crystal	system	method	remark	squared thickness-mode coupling factor k_t² [%]
wurtzite GaN co-doped with Be (8.33% of cation sites) and Ti (8.33% of cation sites)	stress-free, Ga40Be4Ti4N48 SQS supercell, one configuration	DFT-LDA	not checked against measurements	1.7